{"formula": "HfSiO4", "sg": "I41/amd", "case": "P on Si's site next to Y on Hf's site, charge 0, C2v symmetry", "xc": "HSE06 at r2SCAN's lattice", "average P–O bond length over 4 bonds to the defect P [Å]": 1.535}
{"formula": "alpha-quartz germania", "sg": "P3_121", "case": "Ge-site Hf paired with Ge-site P, charge +1, C1 symmetry", "xc": "RPBE at r2SCAN's lattice", "average P–O bond length over 4 bonds to the defect P [Å]": 1.558}